Calculated properties

When ZnMgTeS (P3m1, no. 156) is calculated with r2SCAN+rVV10, the E_f is -1.04 eV atom⁻¹.
When ZrWO4 (I41/amd) is calculated with DFT-HSE06, the theoretical band gap is 2.67 eV.
We ran DFT-r2SCAN on O at an interstitial site in Ta3SiC2 (P63/mmc, no. 194) and found that its O binding energy (one added atom) is 2.41 eV, its volume occupied by a single inserted O atom is 6.6 Å^3 and its total magnetic moment of the cell with one extra O atom relative to the pristine cell is 0.00 μB.
When SrZnSiS4 (Ama2) is calculated with DFT-HSE06, the E_f is -1.31 eV atom⁻¹.
When Cr47MoC48 (P-62m, no. 189) is calculated with DFT-PBEsol, the E_f is -0.13 eV atom⁻¹.
We ran r2SCAN+U on RuHf7Cr8F48 (P-1, no. 2) and found that its mean atomic volume is 14.6 Å³ per atom.
We ran GW (G0W0 from r2SCAN) on Sr2Ge (Pnma) (start: r²SCAN) and found that its theoretical band gap is 0.88 eV.
When the (001) surface of Ba3AlSb3 (Cmce) is calculated with RPBE, the DFT-RPBE adsorption energy E_ads of C is 4.35 eV.
We ran DFT-r2SCAN on CsHf2(PO4)3 (R-3c) and found that its mean atomic volume is 14.7 Å³ per atom.
We ran DFT-r2SCAN on the (100) surface of Sc2Ti3Si4 (P21/c) and found that its E_surf is 1.75 J/m2.
When Al16Pd7Ti6 (Fm-3m, no. 225) is calculated with DFT-r2SCAN, the shear modulus μ is 76 GPa and the modulus of elasticity is 192 GPa.
When TiMg7Cu16O32 (C2, no. 5) is calculated with r2SCAN+U (remark: the magnetic order is undecided), the magnetic moment is 0.04 Bohr magnetons per atom.